Q: What does rev-vdW-DF2 give for SiH3SiHSiH3 adsorbed on Co/Si-terminated CoSi(100) precovered with 3.2 Me-amd per nm² (1.56 nm² cell, Me-amd: N,N'-dimethylacetamidinate) (remark: the layer has a lower arrangement that the search missed)?
A: The q_Bader(ads) is -0.34 e, the work function change upon adsorption, ΔΦ is 0.40 eV and the maximum harmonic vibrational wavenumber of the adsorbate is 2180 cm⁻¹.

Task: estimate the rev-vdW-DF2 result for an adsorbed Br atom on the Al-terminated Al3Ti(110) surface precovered with 5.7 Al(CH3)/nm² (slab area 1.4 × 10⁻¹⁴ cm² per cell) (remark: an adsorbed state may be short-lived; the layer has a lower arrangement that the search missed; the search may have missed a lower arrangement of the layer).
Answer: q_Bader(ads) -0.78 e, work function change upon adsorption, ΔΦ 0.17 eV and maximum harmonic vibrational wavenumber of the adsorbate 135 cm⁻¹

Task: estimate the rev-vdW-DF2 result for CO adsorbed on the O-precovered (6.6 nm⁻²), Al/Co-terminated CoAl(110) surface (slab area 0.91 × 10⁻¹⁴ cm² per cell) (remark: the program warned about an electronic state).
Answer: q_Bader(ads) -0.32 e, work function change upon adsorption, ΔΦ 0.20 eV and maximum harmonic vibrational wavenumber of the adsorbate 1967 cm⁻¹

Task: estimate the rev-vdW-DF2 result for Co(EtCp)2 adsorbed on Si-terminated CoSi2(111) precovered with 16.1 Si per nm² (slab area 1.49 × 10⁻¹⁴ cm² per cell).
Answer: q_Bader(ads) -0.12 e, work function change upon adsorption, ΔΦ -1.14 eV and maximum harmonic vibrational wavenumber of the adsorbate 3149 cm⁻¹

Task: estimate the rev-vdW-DF2 result for HCHO adsorbed on Mo(110) precovered with 2.3 (EtCp) per nm² (1.75 nm² cell).
Answer: q_Bader(ads) -1.02 e, work function change upon adsorption, ΔΦ 0.07 eV and maximum harmonic vibrational wavenumber of the adsorbate 2902 cm⁻¹

Task: estimate the rev-vdW-DF2 result for ZrHBr3 on Al-terminated D0₂₃-ZrAl3(110).
Answer: q_Bader(ads) -1.39 e, change in work function due to adsorption of one adsorbate per 1.47 nm² 0.15 eV and maximum harmonic vibrational wavenumber of the adsorbate 1292 cm⁻¹

Task: estimate the rev-vdW-DF2 result for CH3C(O)2CHCO adsorbed on Ir(100).
Answer: q_Bader(ads) -1.40 e, change in work function due to adsorption of one adsorbate per 1.19 nm² -0.56 eV and maximum harmonic vibrational wavenumber of the adsorbate 3045 cm⁻¹

Q: What does r²SCAN+rVV10 give for EtSH adsorbed on GaN(10-10), with one OH on each top Ga and one H on each top N (associative (non-dissociative) adsorption at 1.01 nm⁻²)?
A: The total Bader charge summed over the adsorbate atoms, net of nuclear charge is 0.01 e and the ΔE_vac on adsorption is -0.22 eV.

Q: What does rev-vdW-DF2 give for WO2_ad on the Si termination of tetragonal WSi2(112) already bearing O adatoms at an areal density of 12.9 nm⁻² (slab area 1.24 × 10⁻¹⁴ cm² per cell) (remark: the surface itself rearranges; the layer rearranges into a higher form than its reference, and a lower one may exist; may include a further rebuilding of the surface)?
A: The q_Bader(ads) is -1.46 e, the work function change upon adsorption, ΔΦ is -0.35 eV and the maximum harmonic vibrational wavenumber of the adsorbate is 690 cm⁻¹.

Task: estimate the rev-vdW-DF2 result for AlCl3 adsorbed on the Br-precovered (7.7 nm⁻²), Al/Sc-terminated Al3Sc(111) surface (slab area 1.16 × 10⁻¹⁴ cm² per cell).
Answer: q_Bader(ads) -0.03 e, work function change upon adsorption, ΔΦ 0.91 eV and maximum harmonic vibrational wavenumber of the adsorbate 556 cm⁻¹

Q: What does r²SCAN+rVV10 give for EtSH adsorbed on hydroxylated MgO(111), with 13.1 bridging OH per nm² (associative (non-dissociative) adsorption at 1.09 nm⁻²)?
A: The total Bader charge summed over the adsorbate atoms, net of nuclear charge is -0.02 e and the ΔE_vac on adsorption is 0.49 eV.

Q: What does rev-vdW-DF2 give for CHOH coadsorbed with acac on Ru(0001) (acac preadsorbed at 2.5 nm⁻²) (1.59 nm² cell, acac: acetylacetonate)?
A: The q_Bader(ads) is -0.44 e, the work function change upon adsorption, ΔΦ is -0.21 eV and the maximum harmonic vibrational wavenumber of the adsorbate is 3098 cm⁻¹.